Simulation summary

Calculations on a neutral Sr-on-La antisite in SrLa2Ni9 (R-3m) (36-atom cell, from the pure elements) with DFT (PBEsol) yield an energy of formation of 1.22 eV.

With DFT (r2SCAN), we obtain for a neutral Mg vacancy in Mg2Au4CuSn (R-3m, no. 166) (supercell size: 32 atoms, reference: pure elements) an energy of formation of 0.89 eV.

Calculations on a neutral Fe vacancy in CrFeCo2 (P4/mmm, no. 123) (supercell size: 32 atoms, reference: pure elements) with DFT (r2SCAN) (remark: doubtful: the run may have ended in a false, metastable or unconverged electronic or spin state) yield an energy of formation of 6.85 eV.

With PET-MAD-S 1.6 (machine-learned potential), we obtain for a neutral N vacancy (site 1 of 2) in ordered Ga2.5Al0.5NP2 (Cm, no. 8) (supercell size: 36 atoms, reference: pure elements) an energy of formation of 2.15 eV.